Simulation summary

r2SCAN+rVV10 gives Nb on Sb's site in rhombohedral Sb2Te3 (space group R-3m) a distance between Nb and its nearest neighbor Te in the +2 charge state of 2.83 Å, a Nb dopant offset from the lattice site at q = +2 of 0.18 Å, a distance between Nb and its nearest neighbor Te in the +1 charge state of 2.84 Å, a Nb dopant offset from the lattice site at q = +1 of 0.16 Å, a distance between Nb and its nearest neighbor Te in the 0 charge state of 2.85 Å and a Nb dopant offset from the lattice site at q = 0 of 0.13 Å.